Crystal & System & Theory & Remark & Result \\
\hline
amorphous SiO$_{2}$ surface bearing 4.1 OH groups per nm² & reaction [C5H9O2]* + Mo(CO)6 → [C5H9O2]Mo(CO)5* + CO at a full inhibitor layer of pivalic acid (bound by tBuCOOH + OH* → C5H9O2* + H2O; 2.8 per nm²), less one molecule per cell,, supercell area 1.45 nm², p$_{gas}$ = 10 Pa & transition-state theory on ωB97M-V//r2SCAN+rVV10 & not checked against measurements; an unconfirmed saddle; one patch of a glass that a learned potential made; the slab has a lower form; with estimated vibrations & Arrhenius activation energy E$_{a}$ with the adsorbed state as initial state, T = 250 °C 1.29 eV; lg(k/s⁻¹) for the reaction starting from the adsorbed state, 250 °C 0.3; log10(k_−1/s⁻¹) for the reverse step at 250 °C 7.9; base-10 logarithm of the reactive sticking coefficient, 250 °C -10.3 \\
bare Ru(0001) surface & reaction Ru(EtCp)2 → C14H17Ru* + H* (by C-H scission; Ru(EtCp)2 = bis(ethylcyclopentadienyl)ruthenium) at a full inhibitor layer of 3-hexyne (bound by hexyne → C6H9* + ½ H2; 3.2 per nm²), less one molecule per cell,, supercell area 1.57 nm², p$_{gas}$ = 10 Pa & transition-state theory on optB88-vdW//r2SCAN+rVV10 & not checked against measurements; with estimated vibrations & Arrhenius activation energy E$_{a}$ with the adsorbed state as initial state, T = 250 °C 0.83 eV; lg(k/s⁻¹) for the reaction starting from the adsorbed state, 250 °C 4.8; log10(k_−1/s⁻¹) for the reverse step at 250 °C 7.7; base-10 logarithm of the reactive sticking coefficient, 250 °C -5.5 \\
amorphous Ta2O5 with 4.7 OH per nm² & reaction C5H13O3Si* + H2O → C5H14O3Si + OH* at a full inhibitor layer of trimethoxy(propyl)silane (bound by Si(nPr)(OMe)3 + H* → SiC5H13O2* + CH4O; 1.6 per nm²), 1.27 nm² cell, gas at 10 Pa & transition-state theory on rev-vdW-DF2//r2SCAN+rVV10 & r2SCAN+rVV10 missed its lab check on layers' densities and losses; one patch of a glass that a learned potential made; the slab has a lower form & Arrhenius activation energy E$_{a}$ with the adsorbed state as initial state, T = 250 °C 1.00 eV; lg(k/s⁻¹) for the reaction starting from the adsorbed state, 250 °C 2.2; log10(k_−1/s⁻¹) for the reverse step at 250 °C 5.5; E$_{a}$ for desorption of the gaseous product (Arrhenius, 250 °C) 1.31 eV; common logarithm of k$_{des}$ in s⁻¹ for the volatile product at 250 °C 7.5; base-10 logarithm of the reactive sticking coefficient, 250 °C -9.5 \\
clean (100) surface of TiN & reaction Ru(EtCp)(dmpd) → Ru(dmpd)* + EtCp* (Ru(EtCp)(dmpd) = (2,4-dimethylpentadienyl)(ethylcyclopentadienyl)ruthenium) at a full inhibitor layer of pyridine (bound by pyridine → C5H4N* + ½ H2; 4.5 per nm²), less one molecule per cell,, supercell area 1.78 nm², p$_{gas}$ = 10 Pa & transition-state theory on r2SCAN+rVV10 & not checked against measurements; from a constrained structure, not a true saddle; its electronic state is in doubt; with estimated vibrations & Arrhenius activation energy E$_{a}$ with the adsorbed state as initial state, T = 250 °C 6.18 eV; log10 A (s⁻¹), reaction from the adsorbed state, 250 °C 13.9; lg(k/s⁻¹) for the reaction starting from the adsorbed state, 250 °C -45.7 \\
NH$_{2}$/NH-terminated amorphous Si$_{3}$N$_{4}$ (4.3 NH$_{2}$/nm², 4.3 NH/nm²) & reaction N-H* + MoCl5 → N-MoCl4* + HCl at a full inhibitor layer of benzoic acid (bound by PhCOOH + NH2* → C7H5O2* + NH3; 4.3 per nm²), supercell area 1.16 nm², p$_{gas}$ = 10 Pa & transition-state theory on rev-vdW-DF2//r2SCAN+rVV10 & not checked against measurements; a higher saddle may lie on the way; an unconfirmed saddle; its edge-sharing tetrahedra may be unusually reactive; one patch of a glass that a learned potential made; the slab has a lower form; with estimated vibrations & Arrhenius activation energy E$_{a}$ with the adsorbed state as initial state, T = 400 °C 2.59 eV; lg(k/s⁻¹) for the reaction starting from the adsorbed state, 400 °C -8.7; base-10 logarithm of the reactive sticking coefficient, 400 °C -21.9 \\
amorphous Al$_{2}$O$_{3}$ surface bearing 7.2 OH groups per nm² & reaction OctPO3H2 → C8H18O3P* + H* (by O-H scission; OctPO3H2 = octylphosphonic acid), supercell area 2.22 nm², p$_{gas}$ = 10 Pa & transition-state theory on r2SCAN+rVV10 & this method missed its lab check on sticking probabilities; includes a surface proton's move; one patch of a glass that a learned potential made; other bonds change too; the slab has a lower form & Arrhenius activation energy E$_{a}$ with the adsorbed state as initial state, T = 250 °C 0.65 eV; log10 A (s⁻¹), reaction from the adsorbed state, 250 °C 13.0; lg(k/s⁻¹) for the reaction starting from the adsorbed state, 250 °C 6.7; log10 of the gross forward rate per site in s⁻¹ at 250 °C, not corrected for the reverse reaction 4.2 \\
amorphous HfO$_{2}$ surface bearing 6.7 OH groups per nm² & reaction O-H* + PH2(tBu) → O-PH(tBu)* + H2 (PH2(tBu) = (tert-butyl)phosphine), supercell area 1.19 nm², p$_{gas}$ = 10 Pa & transition-state theory on ωB97M-V//r2SCAN+rVV10 & r2SCAN+rVV10 missed its lab check on sticking probabilities; one patch of a glass that a learned potential made; other bonds change too; with estimated vibrations & Arrhenius activation energy E$_{a}$ with the adsorbed state as initial state, T = 250 °C 2.35 eV; lg(k/s⁻¹) for the reaction starting from the adsorbed state, 250 °C -11.0; log10(k_−1/s⁻¹) for the reverse step at 250 °C 7.5; base-10 logarithm of the reactive sticking coefficient, 250 °C -18.8 \\
bare Mo(110) surface & reaction Mo(NMe2)4 → Mo(NMe2)3* + NMe2* (Mo(NMe2)4 = tetrakis(dimethylamido)molybdenum), supercell area 1.12 nm², p$_{gas}$ = 10 Pa & transition-state theory on rev-vdW-DF2//r2SCAN+rVV10 & this method missed its lab check on sticking probabilities; a higher saddle may lie on the way; other bonds change too; the adsorbed molecule has a nearly broken bond & Arrhenius activation energy E$_{a}$ with the adsorbed state as initial state, T = 250 °C 0.05 eV; lg(k/s⁻¹) for the reaction starting from the adsorbed state, 250 °C 12.5 \\
Si(110), with one H on each top Si atom & reaction PH2(tBu) → PH(tBu)* + H* (opening one of the surface's Si-Si bonds; PH2(tBu) = (tert-butyl)phosphine), 1.25 nm² cell, gas at 10 Pa & transition-state theory on rev-vdW-DF2//r2SCAN+rVV10 & this method missed its lab check on sticking probabilities & Arrhenius activation energy E$_{a}$ with the adsorbed state as initial state, T = 250 °C 1.49 eV; lg(k/s⁻¹) for the reaction starting from the adsorbed state, 250 °C -2.6; log10(k_−1/s⁻¹) for the reverse step at 250 °C 2.3; log10 of the gross forward rate per site in s⁻¹ at 250 °C, not corrected for the reverse reaction -12.2 \\
bare Cu(111) surface & reaction WCl5 → WCl4* + Cl*, supercell area 0.88 nm², p$_{gas}$ = 10 Pa & transition-state theory on optB88-vdW//r2SCAN+rVV10 & r2SCAN+rVV10 missed its lab check on sticking probabilities & Arrhenius activation energy E$_{a}$ with the adsorbed state as initial state, T = 250 °C 0.24 eV; lg(k/s⁻¹) for the reaction starting from the adsorbed state, 250 °C 10.4; log10(k_−1/s⁻¹) for the reverse step at 250 °C 8.1; log10 of the gross forward rate per site in s⁻¹ at 250 °C, not corrected for the reverse reaction 4.1 \\
bare W(110) surface & reaction nPrCOOH → C4H7O* + O* + H* (in which further bonds part too; nPrCOOH = butanoic acid), supercell area 1.13 nm², p$_{gas}$ = 10 Pa & transition-state theory on r2SCAN+rVV10 & this method missed its lab check on sticking probabilities; the adsorbed molecule has a nearly broken bond; with estimated vibrations & Arrhenius activation energy E$_{a}$ with the adsorbed state as initial state, T = 250 °C 0.47 eV; log10 A (s⁻¹), reaction from the adsorbed state, 250 °C 13.3; lg(k/s⁻¹) for the reaction starting from the adsorbed state, 250 °C 8.8 \\
clean C54-TiSi$_{2}$(001) & reaction [C2H3O2]* + Hf(NMe2)4 → NMe2* + [C2H3O2]Hf(NMe2)3* (Hf(NMe2)4 = tetrakis(dimethylamido)hafnium) at a full inhibitor layer of acetic acid (bound by AcOH → C2H3O2* + H*; 3.2 per nm²), supercell area 1.57 nm², p$_{gas}$ = 10 Pa & transition-state theory on rev-vdW-DF2//r2SCAN+rVV10 & not checked against measurements; from a constrained structure, not a true saddle; the slab has a lower form; with estimated vibrations & Arrhenius activation energy E$_{a}$ with the adsorbed state as initial state, T = 250 °C 0.64 eV; lg(k/s⁻¹) for the reaction starting from the adsorbed state, 250 °C 1.9; log10(k_−1/s⁻¹) for the reverse step at 250 °C 12.7; log10 of the gross forward rate per site in s⁻¹ at 250 °C, not corrected for the reverse reaction -6.5 \\